{"compound": "TlBiSe2", "space_group": "R-3m", "method": "TASK", "calculated smallest direct gap [eV]": 1.048}